Simulation summary

[r2SCAN with a full core hole] amorphous Ga-Zn-O with Ga:Zn = 2:1, O atom (neighbours Ga at 1.90 Å (which has 5 O), Zn at 1.90 Å (4 O), Zn at 1.95 Å (4 O)), defect-free, melt-quenched sample 2, broadened by 1 eV, energy scale aligned to the experimental peak of ZnO (remark: not checked against measurements; a learned potential made the glass): O K-edge XAS peak cross-section (1st of 3 peaks) = 1.08 Mb, X-ray absorption cross-section σ at the 2nd of 3 O K-edge peaks = 0.78 Mb, O K-edge XAS peak height (absolute cross section, 3rd of 3 peaks) = 0.38 Mb
[optB88-vdW//rev-vdW-DF2] reaction Si3H8* + Cl* → SiH3SiH2SiH2* + HCl* on Co/Si-terminated CoSi(100) precovered with 8.5 Cl per nm², 1.17 nm² of surface per periodic cell (remark: the same calculation in rev-vdW-DF2 missed its lab check on clean surfaces' barriers; the surface itself rearranges; it may split as it lands; the layer rearranges into a higher form than its reference, and a lower one may exist; the barrier may be too high, as the path starts above the reactants' lowest state): activation energy relative to the separately adsorbed reactants = 2.25 eV
[HSE06] ordered ZnSe0.25S0.75 (space group P-43m, no. 215), Al dopant on a Zn site (AlZn), ordered compound, μi set to the pure elements (remark: not checked against measurements): E_form (EF at midgap) = -0.54 eV, stable charge state q at midgap EF = 1 e, E_form at the VBM (q = +1) = -2.06 eV
[optB88-vdW//rev-vdW-DF2] the reaction CHC(O)CC(O)O* → CHC(O)CCO* + O* on Ir(100) (remark: not checked against measurements): ΔE of reaction with adsorbates at infinite separation = 0.36 eV